Computed values

| Compound | Case | Method | Remark | Reaction energy at infinite separation of the adsorbed species [eV] |
|---|---|---|---|---|
| reaction Co(tmeda)* + O* → Co(CH3N(CH3)CH2CHN(CH3)CH3)* + OH* on Co(0001) | tmeda: tetramethylethylenediamine | r²SCAN+rVV10//rev-vdW-DF2 | this method puts whole depositions too far uphill | 0.63 |